Task: estimate the SevenNet-l3i5 (machine-learned potential) result for ZnSn3 (space group P63/mmc).
Answer: volume 25 Å3/atom

Q: What does DFT (PBEsol) give for MgZnSi₂N₄ (space group Pc) (at 10 GPa)?
A: The volume is 10 Å3/atom.

Task: estimate the DFT (PBEsol) result for Mg₂TiGeO₆ (space group R3) (+0.5% biaxial strain in the (0001) plane).
Answer: volume 10 Å3/atom

Q: What does DFT (PBEsol) give for Pb₄Mg₄S₇Se (space group Cm) (-1% biaxial strain in the (100) plane)?
A: The volume is 27 Å3/atom.

Q: What does MACE-MPA-0 (machine-learned potential) give for BaSrRu₂O₆ (space group Amm2) (+0.75% biaxial strain in the (100) plane)?
A: The volume is 13 Å3/atom.

Task: estimate the DFT (PBEsol) result for NaTlO (space group P6₃mc) (+0.5% biaxial strain in the (0001) plane).
Answer: volume 20 Å3/atom

Q: What does DFT (PBE) give for Na₃NiSb₂ (space group Ibam)?
A: The volume is 28 Å3/atom.

Task: estimate the DFT (LDA) result for ZrMoN₂ (space group P4/mmm).
Answer: volume 11 Å3/atom

Q: What does EAM (force field) give for NiAgCu₄ (space group Cm) (remark: doubtful: it relaxed to a cell whose proportions differ from the given one's by over 8%)?
A: The volume is 13 Å3/atom.

Q: What does PET-OMat-S (machine-learned potential) give for TaNbN₂ (space group P3m1) (at 10 GPa)?
A: The volume is 13 Å3/atom.

Q: What does vdW-DF-cx give for Ru₄Ge₃Sn (space group R3) (+1.6% biaxial strain in the (0001) plane)?
A: The volume is 16 Å3/atom.

Q: What does PET-OMAD-S+D3(BJ) (machine-learned potential) give for Ga3As2Bi (space group I-4m2)?
A: The volume is 25 Å3/atom.